Simulation summary

HSE06 run on PbCd3Se4 in Cm, No. 8 finished: formation energy = -0.65 eV per atom
MS-PBEl run on Sr2Cu2ZnO2S2 in I4/mmm, No. 139 (remark: doubtful: it includes the strain energy of another functional's geometry) finished: formation energy = -1.38 eV per atom
optB86b-vdW run on Ta12OsRu3 in I4/mmm, No. 139 finished: formation energy = -0.27 eV per atom
r2SCAN run on Zr2Ni2InSb in I-42d, No. 122 finished: formation energy = -0.72 eV per atom
r2SCAN run on NbV2Ru6Zn3 in Immm finished: formation energy = -0.30 eV per atom
WC run on Y3ZnGa3Ge2 in P-62m, No. 189 (remark: doubtful: it includes the strain energy of another functional's geometry) finished: formation energy = -0.69 eV per atom
LDA run on Nb6WMo5 in Immm (remark: doubtful: it includes the strain energy of another functional's geometry) finished: formation energy = -0.10 eV per atom
r2SCAN run on Zn2TaNb3N8 in R-3m, No. 166 finished: formation energy = -0.89 eV per atom
PBEsol run on Sr4Cu3Pd in Pm, No. 6 finished: formation energy = -0.19 eV per atom
AM05 run on ordered Mo0.75W0.25Pt in Fmm2, No. 42 (remark: doubtful: it includes the strain energy of another functional's geometry) finished: formation energy = -0.33 eV per atom
r2SCAN+rVV10 run on IrCo2Ga in F-43m, No. 216 (remark: doubtful: it includes the strain energy of another functional's geometry) finished: formation energy = -0.15 eV per atom
optB88-vdW run on Pt9CuZn2 in P4/mmm (remark: doubtful: it includes the strain energy of another functional's geometry) finished: formation energy = -0.24 eV per atom
PET-MAD-S 1.6 (machine-learned potential) run on Y4SnTe4 in C2/m, No. 12 finished: formation energy = -1.53 eV per atom
PET-MAD-S 1.6 (machine-learned potential) run on BeZnGe2As4 in I-42m, No. 121 finished: formation energy = -0.22 eV per atom
r2SCAN run on Nb3VN4 in P3m1, No. 156 finished: formation energy = -0.92 eV per atom
r2SCAN+rVV10 run on Zr3Fe2Rh in P4/mmm, No. 123 (remark: doubtful: it includes the strain energy of another functional's geometry) finished: formation energy = -0.33 eV per atom
rSCAN run on Ag2HgGeTe2S2 in C2 (remark: doubtful: it includes the strain energy of another functional's geometry) finished: formation energy = -0.20 eV per atom
HSE06 run on CaYIr in F-43m, No. 216 (remark: doubtful: it includes the strain energy of another functional's geometry) finished: formation energy = -0.52 eV per atom
PBEsol run on CdSn3Se4 in R-3m, No. 166 finished: formation energy = -0.45 eV per atom
MS-B86bl run on FeCoNi3 in P3m1, No. 156 (remark: doubtful: it includes the strain energy of another functional's geometry) finished: formation energy = 0.01 eV per atom
PBEsol run on Tl3OAt in P63/mmc, No. 194 finished: formation energy = -0.59 eV per atom
r2SCAN run on orthorhombic Ti3Sn finished: formation energy = -0.34 eV per atom
SCAN+rVV10 run on Sr2CaBN3 in P4/mmm, No. 123 (remark: doubtful: it includes the strain energy of another functional's geometry) finished: formation energy = -1.23 eV per atom
MACE-MPA-0 (machine-learned potential) run on BiSO in I4/mmm, No. 139 finished: formation energy = -0.89 eV per atom
rVV10 run on SrPb2O2Cl2 in C2/m, No. 12, 2D form, layer count 1 finished: formation energy = -1.80 eV per atom
PBEsol run on W4MoSi10 in C2/m finished: formation energy = -0.48 eV per atom
r2SCAN run on V2Se3 in C2/m (remark: doubtful: it includes the strain energy of another functional's geometry) finished: formation energy = -0.81 eV per atom
MACE-MPA-0 (machine-learned potential) run on PtNiSb4 in P2/m, No. 10 finished: formation energy = -0.35 eV per atom
PET-OMat-S (machine-learned potential) run on HfZr2AlC in Cmc21, No. 36 finished: formation energy = -0.63 eV per atom
r2SCAN run on BaCaMgMoO6 in F-43m finished: formation energy = -2.88 eV per atom
PET-OMat-S (machine-learned potential) run on Cr12Fe2Ru in I4/m, No. 87 finished: formation energy = 0.08 eV per atom
r2SCAN run on Au4InGa2 in R-3m finished: formation energy = -0.14 eV per atom